Calculated properties

r2SCAN+rVV10 predicts that an unsupported (1̄11) nanosheet comprising 6 cationic layers of m-HfO₂ (P21/c) (adsorbate-free, 1 Mg substituted for Hf and 1 O removed per 44 Å² cell, Mg one cation layer below the outermost) (remark: not checked against measurements; includes a move of the O vacancy to the surface) has a shortest distance from Mg to O vacancy of 4.66 Å and a mean change in the bond vectors far from the dopants of 0.04 Å.